{"formula": "B2 IrAl", "sg": "Pm-3m", "case": "+1.5% biaxial strain in the (111) plane", "xc": "SCAN+rVV10", "volume per atom [Å³/atom]": 13}
{"formula": "V5Si", "sg": "Cmmm", "case": "at 5 GPa", "xc": "MACE-MPA-0 (machine-learned potential)", "volume per atom [Å³/atom]": 13}
{"formula": "Cs2K3AuO2Te", "sg": "P-4m2", "xc": "HSE06", "E_f [eV atom⁻¹]": -1.0}
{"formula": "TaRh3", "sg": "P6_3/mmc", "case": "constrained to the TaCo3 lattice", "xc": "LDA", "calculated band gap [eV]": 0.0}
{"formula": "C51H33Cl3O4S4", "sg": "P1", "case": "external pressure of 2 GPa", "xc": "DD-RSH-CAM", "calculated band gap [eV]": 4.6}
{"formula": "Ga4Al3P2As5", "sg": "Imm2", "case": "external pressure of 3 GPa", "xc": "PET-MAD-S 1.6 (machine-learned potential)", "volume per atom [Å³/atom]": 21}
{"formula": "hcp ruthenium metal", "sg": "P6_3/mmc", "case": "uniaxial strain ∥ [11-20]: +1.5%", "xc": "OFR2", "electronic DOS in a window of about ±0.2 eV centered on the Fermi energy [states/eV per atom]": 0.810, "average Fermi velocity [10⁵ m/s]": 6.445, "E_strained − E_unstrained [meV per atom]": 4.530, "σ_uniaxial (tensile > 0) [GPa]": 7.428}
{"formula": "BaRhIrSn2", "sg": "I-4m2", "xc": "PET-OMAD-S (machine-learned potential)", "lowest Γ-point phonon frequency excluding acoustic modes (imaginary reported as negative) [cm^-1]": 72.57}
{"formula": "Mo3Al4", "sg": "I4/mmm", "xc": "SevenNet-l3i5 (machine-learned potential)", "bulk modulus [GPa]": 151}
{"formula": "Sr2CdZnO2S2", "sg": "P3m1", "xc": "BLYP", "effective mass of electrons [mₑ]": 0.25}
{"formula": "Rb2SeI6", "sg": "Fm-3m", "xc": "HSEsol", "remark": "doubtful", "directionally averaged hole effective mass (harmonic mean) [mₑ]": 0.723}
{"formula": "Zr3TiC2Ge2", "sg": "P3m1", "xc": "PET-MAD-S 1.6 (machine-learned potential)", "E_f [eV atom⁻¹]": -0.9}
{"formula": "Hf4Pd3Au", "sg": "Pm", "xc": "HSE06", "calculated band gap [eV]": 0.0}
{"formula": "LaHf", "sg": "Pm-3m", "xc": "HSE06", "remark": "without LO-TO splitting", "highest-frequency Γ mode without LO–TO splitting [cm^-1]": 125}
{"formula": "vanadium digermanide", "sg": "P6_222", "case": "+3.6% (11-20) biaxial strain, out-of-plane dimension fixed", "xc": "PBEsol+DMFT", "calculated band gap [eV]": 0.0}
{"formula": "Hf2PtS2Se4", "sg": "Cm", "case": "+2% uniaxial strain along [001]", "xc": "r2SCAN+D3(BJ)", "volume per atom [Å³/atom]": 23}
{"formula": "Ti3Te2Se", "sg": "R32", "case": "constrained to the Zr3Te2Se lattice", "xc": "PBEsol", "average nearest-neighbor distance [Å]": 2.819, "average distance from the Ti site to its 6 nearest neighbors [Å]": 2.841}
{"formula": "Ti6PdSn", "sg": "P3", "xc": "optB86b-vdW", "remark": "doubtful: it includes the strain energy of another functional's geometry", "energy relative to the ordered Pm-3 structure [meV per atom]": -22.96}
{"formula": "CePtPO", "sg": "P4/nmm", "case": "at 8 GPa", "xc": "r²SCAN", "remark": "doubtful: the average over energy may be far from the value at the Fermi level itself, and can even change the other way", "electronic DOS in a window of about ±0.2 eV centered on the Fermi energy [states/eV per atom]": 1.046}
{"formula": "HfZrTi2Se8", "case": "nanosheet, uniaxial strain εyy = +0.5%, y in-plane and ⊥ shortest lattice vector", "xc": "TASK", "calculated band gap [eV]": 0.5}
{"formula": "Cu2ZnIn2S5", "sg": "Cm", "xc": "HSE06", "calculated smallest direct gap [eV]": 1.221}
{"formula": "InGa5P6", "sg": "Pmm2", "xc": "HSE06@PBE", "calculated smallest direct gap [eV]": 2.209}
{"formula": "TiSn2Se6", "case": "nanosheet, +1% in-plane biaxial strain", "xc": "r²SCAN", "average nearest-neighbor distance [Å]": 2.649, "vertical height h between the lowest and highest atoms [Å]": 3.136, "shortest Ti–X distance (X in the first shell) [Å]": 2.603, "maximum first-shell bond length around titanium [Å]": 2.623}
{"formula": "NaNbWO6", "sg": "P-42_1m", "case": "biaxially strained by +0.5% in the (001) plane", "xc": "PET-MAD-S 1.6 (machine-learned potential)", "volume per atom [Å³/atom]": 12}